First-principles data

Compound  Space group  System  Functional  Distance from the Mn atom to its nearest neighbour, Ge (charge +2) [Å]  Distance from the Mn atom to its nearest neighbour, Ge (charge +1) [Å]
diamond-cubic Ge  #227  Mn(i) center  DD-RSH-CAM  2.57  2.56